Q: What does PET-MAD-S 1.6 (machine-learned potential) give for intermetallic Cu5Au3In (Imm2, orthorhombic)?
A: The formation energy is -0.02 eV per atom.

Task: estimate the r2SCAN result for intermetallic ZrFeNi3Pd (R3m, rhombohedral).
Answer: formation energy -0.26 eV per atom

Q: What does r²SCAN+SOC give for hafnium molybdenum germanide (Hf4MoGe3) (I4/mcm, tetragonal) (remark: doubtful: it includes the strain energy of another functional's geometry)?
A: The formation energy is -0.64 eV per atom.

Task: estimate the SevenNet-l3i5 (machine-learned potential) result for hafnium tantalum niobium carbide (Hf2Ta2NbC5) (I4/mmm, tetragonal).
Answer: formation energy -0.78 eV per atom

Task: estimate the PBEsol result for intermetallic MgPd3Cu2 (P-3m1, trigonal).
Answer: formation energy -0.36 eV per atom

Task: estimate the PBEsol result for Hf2Ni2Au (P4/mbm).
Answer: formation energy -0.61 eV per atom

Q: What does PET-OMat-S (machine-learned potential) give for strontium indium aluminum sulfide (SrInAlS4) (P4/nbm, tetragonal)?
A: The formation energy is -1.27 eV per atom.

Task: estimate the SOGGA result for Zr6SnBi2 (P-62m) (remark: doubtful: it includes the strain energy of another functional's geometry).
Answer: formation energy -0.46 eV per atom

Q: What does PBEsol give for iron cobalt nitride (FeCo3N4) (P-43m, cubic)?
A: The formation energy is -0.12 eV per atom.

Q: What does MS1 give for titanium niobium germanide (TiNb4Ge3) (I4/mcm, tetragonal) (remark: doubtful: it includes the strain energy of another functional's geometry)?
A: The formation energy is -0.60 eV per atom.

Task: estimate the r2SCAN result for Pd2Te (I4/mmm).
Answer: formation energy -0.25 eV per atom

Task: estimate the LDA result for strontium iridium bismuth oxide (Sr2IrBiO6) (P-1, triclinic) (remark: not the ground state; doubtful: it includes the strain energy of another functional's geometry).
Answer: formation energy -2.16 eV per atom

Q: What does r²SCAN+D3(BJ)-ATM give for HfZrS2Te2 (P2/m)?
A: The formation energy is -1.43 eV per atom.

Q: What does LDA give for nickel zinc antimonide (Ni12ZnSb3) (P4/mmm, tetragonal) (remark: doubtful: it includes the strain energy of another functional's geometry)?
A: The formation energy is -0.12 eV per atom.

Task: estimate the r2SCAN result for AcTlSe2 (R-3m).
Answer: formation energy -1.66 eV per atom

Q: What does r2SCAN give for Sr4CrMoO8 (Cmmm)?
A: The formation energy is -2.84 eV per atom.